HSE06+BSE gives Rb2PbZnF6 [Fm-3m] (at 2.5 GPa) a binding energy of the lowest direct exciton of 1.153 eV, an energy of the lowest bright exciton of 5.219 eV and a refractive index at 589 nm with excitons of 1.713. HSE06+BSE gives rhombohedral Na2CaSnCl6 [#146] a binding energy of the lowest direct exciton of 0.845 eV, an energy of the lowest bright exciton of 3.857 eV and a refractive index at 589 nm with excitons of 2.054. HSE06+BSE gives monoclinic barium cyanamide [#12] a binding energy of the lowest direct exciton of 0.877 eV and a refractive index at 589 nm with excitons of 1.915. HSE06+BSE gives triclinic GaPSSe3 [#1] a binding energy of the lowest direct exciton of 0.356 eV.